Computed values

OH⁻-induced splitting of GeH<sub>2</sub>(SiH<sub>3</sub>)-SiH<sub>3</sub> (SiGe model cluster) at its Ge–Si bond under aqueous conditions, with 6 extra water molecules treated explicitly, 1 mol L⁻¹ etchant, direct pathway involving no adduct
functional: ωB97M-V/SMD//B3LYP-D4
remark: this method missed its lab check
free energy of the pre-reaction complex with respect to the isolated reactants at 25 °C: 31.5 kJ mol⁻¹
relative Gibbs energy ΔG of the intermediate (bond cleaved, incoming group bound to the central atom, 25 °C, separated reactants as zero): 104.6 kJ mol⁻¹
relative Gibbs energy of TS2 (hydrogen transfer, 25 °C, separated reactants as zero): 121.0 kJ mol⁻¹
G(product complex) − G(separated reactants) at 25 °C: 19.3 kJ mol⁻¹